Computed values

Compound	Symmetry	lab value	Theory	Result
Li2GaMnSe4	P2/m	-	PET-OMat-S (machine-learned potential)	incompressibility 43 GPa
BaLaS2F	P4/nmm, No. 129	-	r²SCAN	E_form -2.96 eV/atom
Sc2O3	R-3c, No. 167	Sc2O3 (Ia-3): band gap 5.7 eV	GW (G₀W₀@PBE)	calculated electronic band gap 6.39 eV
FeCoPt2	Pmmm, No. 47	-	WC	magnetic moment 1.37 μB/atom